First-principles data

HSE predicts that a cerium atom occupying a boron lattice site (CeB) in boron nitride (F-43m) has a shortest Ce–N bond length, q = +1 of 1.97 Å, a distance of the Ce atom from the lattice site, charge +1 of 0.02 Å, a shortest Ce–N bond length, q = 0 of 2.01 Å and a distance of the Ce atom from the lattice site, charge 0 of 0.02 Å.